tetragonal Ca2Rh4GeAs3 (space group #115) was studied in DFT-r2SCAN, where its Im ε_inter at ħω = 3 eV equals 7.0 and its Im ε_inter at ħω = 5 eV equals 6.1.
Li2CaUTe4 (space group P2/m) was studied in DFT-HSE06, where its computed E_gap equals 1.52 eV.